clean amorphous HfO2 surface, etch step CH2F2(g) → CH2F (on 1 Hf and 1 O) + F (on 1 Hf) (CH2F2 breaking its C-F bond), 1.19 nm² cell | r2SCAN+rVV10 (remark: one patch of a glass that a learned potential made) | zero-point energy contribution to the activation energy from the adsorbed state: -0.03 eV | zero-point vibrational energy correction to the TS energy, with separated reactants as the zero of energy: 0.01 eV | zero-point energy contribution to the adsorption energy prior to reaction: 0.04 eV | reaction ZPE change, ΔZPE_rxn (product minus separated reactants): 0.04 eV
wurtzite GaN, H_i–Fe_Ga, charge +1, spin 5/2, about C3v symmetry, nucleus: Fe with 4 N at 1.91 to 2.21 Å, 1 H at 2.04 Å and 3 Ga at 2.65 Å, part of the defect and with the most spin | HSE06 (remark: transition-metal guests' couplings missed their lab check; the orbital term is left out, and may be large) | isotropic component of the ⁵⁷Fe A tensor: -7.29 MHz | b(⁵⁷Fe) in A∥ = a + 2b: -0.32 MHz
the gas-phase dissociation GaF3(C2H4) → GaF3 + C2H4 | ωB97M-V//ωB97X-D3(BJ) (remark: not checked against measurements) | bond dissociation energy D_0: 0.72 eV
Mo(NMe2)4 adsorbed on bare Co(0001), coverage 0.68 per nm², intact | rev-vdW-DF2 (remark: the same calculation in r2SCAN+rVV10 missed its lab check) | binding energy to the surface (negative if bound): -2.61 eV
Si2Cl6 adsorbed on Si-terminated ZrSi2(021) (axes c < a < b) | RPBE//rev-vdW-DF2 (remark: the same calculation in rev-vdW-DF2 missed its lab check) | ΔE_ads (negative for stable adsorption): 0.46 eV | reaction energy to form it from the gases HCl, SiH4 and H2: -3.55 eV
F_O defect in amorphous InGaZnO4 with a low mass density of 5.24 g cm⁻³, at an O site originally bonded to Zn at 1.86 Å, Zn at 1.89 Å, In at 2.05 Å | HSE06 (remark: a learned potential made the glass; not checked against measurements; one site in one model; includes a lasting rearrangement of the glass) | (+/−) transition level below the conduction band: -0.62 eV
diamond cubic Si, Zn_Si–Zn_Si, charge -1, spin 1/2, about C2h symmetry, nucleus: Si with 4 Si at 2.35 to 2.36 Å, 3.81 Å from the atom with the most spin, mean of 4 alike | DD-PBE0 on HSE06 geometries (remark: probably depends on the cell's size) | Voronoi atomic spin population ρ: 0.016 electrons
zb-AlN:Zn,V with Zn on 8.33% and V on 4.17% of cation sites, stress-free, one quasi-random Al42Zn4V2N48 cell | r2SCAN+rVV10 | average effective coordination number of Al: 3.9 | mean bond distance of Al to its bonded neighbours: 1.887 Å | average effective coordination number of V: 4.0 | mean bond distance of V to its bonded neighbours: 1.819 Å | average effective coordination number of Zn: 3.9 | mean bond distance of Zn to its bonded neighbours: 2.015 Å
polar orthorhombic (Pca21) ZrO2 with Gd on 6.25% of the cation sites and compensating vacancies on 1.56% of the O sites, (111) film at -2% biaxial strain, one quasi-random Zr30Gd2O63 cell, uniform polarization reversal with the polar and spacer layers swapping roles | r2SCAN+rVV10 (remark: the polar phase is strongly distorted) | mean anion–cation relative displacement: 0.467 Å | mean effective charge of an anion over its switching displacement: -2.00 e
neutral Ge atom interacting with a neutral As atom in vacuum, lowest electronic state found | scalar-relativistic r2SCAN | highest occupied molecular orbital energy at a separation of 0.25 Å: -1.47 eV | highest occupied molecular orbital energy at a separation of 0.3 Å: -1.60 eV | highest occupied molecular orbital energy at a separation of 0.35 Å: -2.49 eV | highest occupied molecular orbital energy at a separation of 0.4 Å: -4.03 eV | highest occupied molecular orbital energy at a separation of 0.45 Å: -3.98 eV | highest occupied molecular orbital energy at a separation of 0.5 Å: -3.02 eV
gaseous As(O)H2, name: dihydridooxoarsenic | binary-encounter-Bethe (BEB) theory on Hartree-Fock orbitals with an ωB97M-V threshold (remark: not checked against measurements; its ionization threshold is unsure) | electron-impact ionisation rate coefficient for Maxwellian electrons at kT = 2 eV: 1.4e-16 m³/s | electron-impact ionisation rate coefficient for Maxwellian electrons at kT = 3 eV: 1.1e-15 m³/s | electron-impact ionisation rate coefficient for Maxwellian electrons at kT = 5 eV: 7.4e-15 m³/s | electron-impact ionisation rate coefficient for Maxwellian electrons at kT = 10 eV: 3.8e-14 m³/s
P_Al in Al3Ti(110) (Al-terminated, top-plane site) | BEEF-vdW on rescaled rev-vdW-DF2 geometries (remark: the same calculation in rev-vdW-DF2 missed its lab check on pure metals) | formation energy of substitutional P at the Al site relative to PH3(g) − 3/2 H2(g) and Al(s): -1.08 eV | impurity segregation energy, E(this site) − E(same site type 5.4 Å deep): -0.69 eV